DFT results

Crystal; System; Method; Remark; ΔH_298 with respect to the isolated reactants [kJ/mol]
the product complex of the gas-phase abstraction Al(CH3CH(CH3)O)(CH3)2 + O → Al(CH3CH(CH2)O)(CH3)2 + OH; triplet; ωB97M-V//ωB97X-D3(BJ); not checked against measurements; -214.2